Calculated properties

Task: estimate the band alignment (HSE06, as a correction to r2SCAN) result for Hf<sub>2</sub>ZrO<sub>6</sub>(0 1 0) (Pbcn) (against: GaN).
Answer: minimum carrier injection barrier from GaN at the lowest-energy surface in HSE06 1.08 eV

Q: What does band alignment (HSE06, as a correction to r2SCAN) give for orthorhombic perovskite strontium hafnate(0 0 1) (Pnma) (against: GaN) (remark: from the mean of two faces 1.7 eV apart; about 1.7 eV more on a face of like energy)?
A: The minimum carrier injection barrier from GaN at the lowest-energy surface in HSE06 is -0.50 eV.